## bixbyite In2O3 (Ia-3), Be on In's site, charge 0, spin 1/2, on the In site with 6 O at a mean 2.19 Å, about C1 symmetry, nucleus: In with 6 O at 2.14 to 2.28 Å, 2.25 Å from the atom with the most spin
r²SCAN on HSE06 geometries results
remark: a lower, rearranged state exists
indium-115 quadrupole coupling constant eQV_zz/h: 165 MHz
net unpaired spin inside the atomic Voronoi polyhedron: -0.005 electrons